First-principles data

* MAX-phase Ti2AlN: HSE DOS near E_F (about ±0.4 eV) 0.333 states/eV per atom
* α-TiCr2, substitutional hafnium on the titanium site, 1 out of 8: GGA-PBEsol ΔE_sub 0.13 eV